First-principles data

Within BEEF-vdW, Li_Zn (6-fold site) in YNiZn4 (P-6m2) (1 out of 24) is found to have a density of electronic states g(E) within roughly 0.4 eV on either side of the Fermi level of 0.563 states/eV per atom.

CaPt2Ga2 (P4/nmm) was studied in HSE12s, where its density of electronic states g(E) within roughly 0.4 eV on either side of the Fermi level equals 0.360 states/eV per atom.

Within HSE, Ba_Sr in SrAuAg (Pnma) (1 out of 8) is found to have a density of electronic states g(E) within roughly 0.4 eV on either side of the Fermi level of 0.294 states/eV per atom.

Within LDA, Fe4NiAl3 (Cmmm) is found to have a density of electronic states g(E) within roughly 0.4 eV on either side of the Fermi level of 1.355 states/eV per atom, a spin polarization near the Fermi level of -7.61 % and a maximum site-projected spin moment of 0.186 μ_B.

Pd_Ir in HfFeIrGa (F-43m) (1 out of 8) was studied in GGA-PBEsol, where its density of electronic states g(E) within roughly 0.4 eV on either side of the Fermi level equals 0.406 states/eV per atom.

Within GGA-PBEsol, Ti2Co3Al (P4/mmm) is found to have a density of electronic states g(E) within roughly 0.4 eV on either side of the Fermi level of 0.835 states/eV per atom, a spin polarization near the Fermi level of 18.88 % and a maximum site-projected spin moment of 0.919 μ_B.

Within r2SCAN+SOC, P_As (site 1 of 3) in Zr2CuAs4 (P-4m2) (1 out of 16) is found to have a density of electronic states g(E) within roughly 0.4 eV on either side of the Fermi level of 0.233 states/eV per atom.

Ti3V2Mo (Cmmm) was studied in HSE (remark: not the ground state; doubtful), where its density of electronic states g(E) within roughly 0.4 eV on either side of the Fermi level equals 0.818 states/eV per atom.

Within r²SCAN, Cd_Al (next to 6 Pt and 6 W) in WPtAl (I-4m2) (1 out of 8) is found to have a density of electronic states g(E) within roughly 0.4 eV on either side of the Fermi level of 0.465 states/eV per atom.

Within optPBE-vdW, CoPtNi2 (P4mm) is found to have a density of electronic states g(E) within roughly 0.4 eV on either side of the Fermi level of 1.388 states/eV per atom, a spin polarization near the Fermi level of -54.26 % and a maximum site-projected spin moment of 1.751 μ_B.

Within GGA-PBEsol, Ti substituting for Ta in K2TaRuO6 (Fm-3m) (1 in 4) (remark: not the ground state; doubtful) is found to have a density of electronic states g(E) within roughly 0.4 eV on either side of the Fermi level of 0.428 states/eV per atom, a spin polarization near the Fermi level of 12.92 %, a total spin moment per cell of 4.247 μ_B and a maximum site-projected spin moment of 0.831 μ_B.

Se_S (site 2 of 3) in Sc5GeS5 (C2/m) (1 out of 20) was studied in GGA-PBEsol, where its density of electronic states g(E) within roughly 0.4 eV on either side of the Fermi level equals 0.218 states/eV per atom.